DFT results

r2SCAN meta-GGA gives ScNi2Au [P4/mmm, #123] a field gradient Vzz (Au) of -7.47 ×10²¹ V/m², a field gradient's asymmetry (Au) of 0.00, a quadrupole coupling size (Au) of 98.8 MHz and a highest NQR line (Au) of 49.4 MHz. r2SCAN meta-GGA gives Y3Mg3PdCuAu [P-6] a field gradient Vzz (Au) of 21.0 ×10²¹ V/m², a field gradient's asymmetry (Au) of 0.00, a quadrupole coupling size (Au) of 278 MHz and a highest NQR line (Au) of 139 MHz. r2SCAN meta-GGA predicts that BaCaPt2 [P-6m2] has a field gradient Vzz (Pt) of -40.4 ×10²¹ V/m² and a field gradient's asymmetry (Pt) of 0.00. r2SCAN meta-GGA predicts that Sr4IrO6 [R-3c, #167] has a field gradient Vzz (Ir) of -28.5 ×10²¹ V/m², a field gradient's asymmetry (Ir) of 0.61, a quadrupole coupling size (Ir) of 563 MHz and a highest NQR line (Ir) of 298 MHz. r²SCAN+rVV10 predicts that KAuZrTe3 [P21/m] has a field gradient Vzz (Au) of 5.50 ×10²¹ V/m² and a field gradient's asymmetry (Au) of 0.51. r2SCAN meta-GGA gives CaPtGaSn [C2/m, #12] a field gradient Vzz (Pt) of -8.59 ×10²¹ V/m² and a field gradient's asymmetry (Pt) of 0.60. r2SCAN meta-GGA gives La3PdAg [C2/m] a field gradient Vzz (Pd) of 11.9 ×10²¹ V/m², a field gradient's asymmetry (Pd) of 0.89, a quadrupole coupling size (Pd) of 189 MHz, a highest NQR line (Pd) of 51.0 MHz, a field gradient Vzz (Ag) of 9.03 ×10²¹ V/m² and a field gradient's asymmetry (Ag) of 0.55. r2SCAN meta-GGA predicts that Rh3AuAl4 [P4/mmm, #123] has a field gradient Vzz (Au) of 7.29 ×10²¹ V/m², a field gradient's asymmetry (Au) of 0.00, a quadrupole coupling size (Au) of 96.4 MHz and a highest NQR line (Au) of 48.2 MHz. r2SCAN meta-GGA gives EuPdPtAl2 [P4/nmm, #129] a field gradient Vzz (Pt) of 5.19 ×10²¹ V/m² and a field gradient's asymmetry (Pt) of 0.74. r2SCAN meta-GGA gives Sr2Au4In2Al [I4/mmm, #139] a field gradient Vzz (Au) of -20.9 ×10²¹ V/m², a field gradient's asymmetry (Au) of 0.33, a quadrupole coupling size (Au) of 276 MHz and a highest NQR line (Au) of 141 MHz. r2SCAN meta-GGA predicts that CsK3Au2H6 [P-3m1, #164] has a field gradient Vzz (Au) of 102 ×10²¹ V/m² and a field gradient's asymmetry (Au) of 0.00. r2SCAN meta-GGA gives Hf2Pt9In [P4/mmm, #123] a field gradient Vzz (Hf) of -0.82 ×10²¹ V/m², a quadrupole coupling size (Hf) of 67.2 MHz and a highest NQR line (Hf) of 14.4 MHz. r2SCAN meta-GGA gives Mn2NiPt9 [P4/mmm, #123] a field gradient Vzz (Mn) of -0.11 ×10²¹ V/m², a quadrupole coupling size (Mn) of 0.849 MHz, a highest NQR line (Mn) of 0.255 MHz, a field gradient Vzz (Ni) of 5.65 ×10²¹ V/m² and a field gradient's asymmetry (Ni) of 0.00. r²SCAN+rVV10 predicts that RbKOsCl6 [P312, #149] has a field gradient Vzz (Os) of -35.7 ×10²¹ V/m², a field gradient's asymmetry (Os) of 0.89, a quadrupole coupling size (Os) of 742 MHz and a highest NQR line (Os) of 417 MHz. r²SCAN+rVV10 gives KLiIrBr6 [P-31c, #163] a field gradient Vzz (Ir) of -26.3 ×10²¹ V/m². r2SCAN meta-GGA predicts that Ba3Au2Al7 [R-3m, #166] has a field gradient Vzz (Au) of -19.0 ×10²¹ V/m², a field gradient's asymmetry (Au) of 0.00, a quadrupole coupling size (Au) of 251 MHz and a highest NQR line (Au) of 126 MHz.